Calculated properties

## tetragonal La₂MgNi₄Si₃ [P-4m2]
r2SCAN results
electric field gradient V_zz at La: -7.40 ×10²¹ V/m²
quadrupole asymmetry parameter for lanthanum: 0.62
magnitude of the La quadrupole coupling constant: 36.8 MHz
frequency of the uppermost La NQR line: 7.58 MHz
electric field gradient V_zz at Mg: 1.31 ×10²¹ V/m²
quadrupole asymmetry parameter for magnesium: 0.00